Computed values

r2SCAN+rVV10 + harmonic transition-state theory on rescaled r2SCAN geometries and vibrations run on OsAl (Pm-3m), P migration by the interstitial mechanism (remark: not checked against measurements; most of the impurity would be trapped at vacancies, so a measured diffusivity would be lower) finished: log10 of the diffusivity in m²/s (100 °C) = -13.3, log10 of the diffusivity in m²/s (400 °C) = -10.1, log10 of the diffusivity in m²/s (800 °C) = -8.6, activation energy of diffusion (Arrhenius slope at 400 °C) = 0.54 eV, log10 of the diffusion prefactor D0 in m²/s (400 °C) = -6.1
GGA-PBEsol run on cubic TiN (Fm-3m, #225), atomic Cu adsorbate on the (100)-oriented surface, vicinal (501), unreconstructed, [010] step direction, terrace width 10.5 Å, Cu in the middle of the terrace (1 N + 3 Ti of the terrace), 8.4 Å of step per Cu (remark: converged only to about 0.04 eV) finished: change in the work function from the clean surface's = 0.64 eV
PBEsol ΔSCF on r2SCAN+rVV10 geometries run on α-cristobalite SiO2 (101) with silanol number αOH = 4.9 nm⁻² (single silanols), Sb atom (in C5H14OSbSeSi; bonded to O and Se, and to O of the surface) of the adsorbed product of the step O-Sb(OEt)2* + Se(SiMe3)2 → O-Sb(OEt)(Se(SiMe3))* + SiMe3(OEt) (earlier: Sb(OEt)3 binds at O-H and loses OEt as EtOH), areal coverage of 0.61 per square nanometer (remark: not checked against measurements; the product may have lower forms; less sure, as electrons probably drifted into a level that the hole pulls down) finished: core-level Sb 3d5/2 binding-energy shift (relative to Sb bonded to 3 O in gaseous Sb(OEt)3) = -0.05 eV
r²SCAN run on Ta-doped anatase TiO2 (I41/amd) with 1.56% of the Ti sites substituted (4.6×10²⁰ cm⁻³), neutral dopants in a periodic supercell, undoped r2SCAN lattice parameters, without SOC (remark: not checked against measurements) finished: Fermi level above the conduction band edge = 0.212 eV
rev-vdW-DF2 run on solid TiZr(C5H11NO2)3(C3H7O)2 (C5H11NO2 has SMILES CN(CC[O-])CC[O-], C3H7O has SMILES CCC[O-]), molecular crystal, SG C2/c, 4 f.u./primitive cell, disordered structure treated as ordered finished: density = 1.499 g/cm³, lattice constant along the unique axis = 10.317 Å
ωB97M-V/SMD//B3LYP-D4 with no outer waters run on [Ce(C3H6NO2)(H2O)6]²⁺ dissolved in water, distorted dodecahedral, doublet, ligand bound by 2 carboxyl O; ligand, in any protonation state: β-alaninate finished: Wiberg bond order from Ce to the ligand's carboxyl O = 0.34, lowest Wiberg bond order from Ce to water = 0.30, highest Wiberg bond order from Ce to water = 0.36
HSE run on vacant Si site near the interface of Al2O3 on 4H-SiC(0001), 0.8 Å into 4H-SiC from interface 1, the Si face (0001) against Al2O3, site bonded to 3 C + 1 O (remark: one site in one model; the defect moves or rebonds away from this site; a broken-symmetry spin state; this method missed its lab check) finished: effective correlation energy U (charge +1) = 0.38 eV
transition-state theory on PBEsol with r2SCAN+rVV10's prefactor run on a single Ti adatom on Cu(110) under 3% of biaxial compression (remark: not checked against measurements; the adatom is metastable, as it's lower once it enters or rearranges the surface; the prefactor is assumed, and may be tenfold off; only a scale, as the barrier is under 3 kT) finished: rate per path of exchange with a surface atom (100 °C) = 2.2e+11 s⁻¹, rate per path of exchange with a surface atom (250 °C) = 4.6e+11 s⁻¹, rate per path of exchange with a surface atom (400 °C) = 6.8e+11 s⁻¹